Computed values

We ran r2SCAN meta-GGA on Na2PdC2 (space group P-3m1, #164) and found that its elastic constant C33 is 359.3 GPa, its elastic constant C44 is 9.41 GPa, its Poisson's ratio (Hill average) is 0.310, its longitudinal speed of sound in a polycrystal is 4.883 km/s, its transverse speed of sound in a polycrystal is 2.565 km/s and its elastic Debye temperature is 326.4 K.
When Li7NbO6 (space group R3, #146) is calculated with GGA-PBEsol, the elastic constant C33 is 178.1 GPa, the elastic constant C44 is 75.87 GPa, the Poisson's ratio (Hill average) is 0.250, the longitudinal speed of sound in a polycrystal is 7.555 km/s, the transverse speed of sound in a polycrystal is 4.361 km/s and the elastic Debye temperature is 689.6 K.
We ran GGA-PBE on Cd2SSe (space group P3m1) and found that its elastic constant C33 is 80.42 GPa and its elastic constant C44 is 13.34 GPa.
When Cd2ZnSe3 (space group I-4m2, #119) is calculated with r2SCAN meta-GGA, the elastic constant C33 is 73.28 GPa, the elastic constant C44 is 26.35 GPa, the Poisson's ratio (Hill average) is 0.347, the longitudinal speed of sound in a polycrystal is 3.850 km/s, the transverse speed of sound in a polycrystal is 1.864 km/s and the elastic Debye temperature is 208.9 K.
When ferroelectric LiNbO3 is calculated with r2SCAN meta-GGA, the elastic constant C33 is 240.8 GPa, the elastic constant C44 is 59.28 GPa, the Poisson's ratio (Hill average) is 0.258, the longitudinal speed of sound in a polycrystal is 6.666 km/s, the transverse speed of sound in a polycrystal is 3.807 km/s and the elastic Debye temperature is 573.6 K. Experimentally, it has a C33 of 245 GPa (single crystal, constant field), a C44 of 60 GPa (single crystal, constant field), a Poisson's ratio of 0.261 (trigonal, single crystal, 298 K, Hill average of single-crystal constants, adiabatic, ultrasonic pulse), a longitudinal speed of sound of 6570 m/s, a transverse speed of sound of 3600 m/s, or 3.6 km/s (single crystal, quasi-shear wave, about 5 deg from Z axis in Y-Z plane) and a Debye temperature of 503 K (diffraction, niobium-rich crystal, X-ray Debye-Waller factor).
We ran GGA-PBEsol on NbW2Re (space group P4mm, #99) and found that its elastic constant C33 is 500.9 GPa, its elastic constant C44 is 132.2 GPa, its Poisson's ratio (Hill average) is 0.302, its longitudinal speed of sound in a polycrystal is 5.369 km/s, its transverse speed of sound in a polycrystal is 2.861 km/s and its elastic Debye temperature is 379.0 K.
When 4H-C is calculated with DFT-LDA, the elastic constant C33 is 1326 GPa, the elastic constant C44 is 500.5 GPa, the Poisson's ratio (Hill average) is 0.073, the Vickers hardness (empirical estimate) is 83.52 GPa, the longitudinal speed of sound in a polycrystal is 18.24 km/s and the transverse speed of sound in a polycrystal is 12.38 km/s. As measured, C (diamond, Fd-3m) has a Poisson's ratio of 0.07 (CVD), a Vickers hardness of 96 GPa, a longitudinal speed of sound of 18.2 km/s (298 K) and a transverse speed of sound of 12300 m/s.
When B3AlP4 (space group P-4m2) is calculated with GGA-PBEsol, the elastic constant C33 is 288.5 GPa, the elastic constant C44 is 112.7 GPa, the Poisson's ratio (Hill average) is 0.200, the Vickers hardness (empirical estimate) is 15.88 GPa, the longitudinal speed of sound in a polycrystal is 9.966 km/s and the transverse speed of sound in a polycrystal is 6.106 km/s.